[r²SCAN] MgRh4Ge6 in I-42m: bare Drude plasma energy = 2.96 eV, minimum unscreened plasma energy over polarizations = 1.80 eV, energy of the lowest-lying plasmon = 18.98 eV, αs (opaque sample) = 52 %, visible light transmittance of a 10 nm film = 23 %, width of the hyperbolic region = 0.00 eV
[r²SCAN+rVV10] Ba3B2S6 in No. 12: mean Ba Bader volume = 27.4 Å3, mean B Bader volume = 4.3 Å3, mean S Bader volume = 32.3 Å3
[HSE] MnH2Cl4 in No. 12: theoretical minimum direct energy gap = 4.66 eV
[r²SCAN] Al4GeS4 in No. 205: electron DOS effective mass = 2.8 mₑ, Nc at 300 K = 1.2e+20 per cm³, energy separation between the two lowest conduction bands = 0.00 eV, mh = 1.7 mₑ, density of states effective mass of holes = 3.3 mₑ, VB effective density of states at 300 K = 1.5e+20 per cm³
[r²SCAN] Y2Ni3PtSi4 in No. 115: mean Bader charge on yttrium atoms = 1.74 e, mean Bader charge on nickel atoms = -0.79 e, mean Bader charge on platinum atoms = -1.75 e, mean Bader charge on silicon atoms = 0.16 e
[r²SCAN+rVV10] Tl2SmDyS4 in No. 10: heat of formation = -1.72 eV per atom
[r²SCAN] Ca3Au2In in No. 123: L* = 77, redness (a*) = 6, color parameter b* = 8, CIELAB chroma C* = 10
[r²SCAN+rVV10] C6H4LiNO3 in C2/c: elastic modulus c44 = -0.1 GPa, elastic modulus c55 = 13.1 GPa, elastic modulus c66 = 5.7 GPa, elastic modulus c15 = -11.5 GPa, elastic modulus c25 = -0.8 GPa, elastic modulus c35 = -9.1 GPa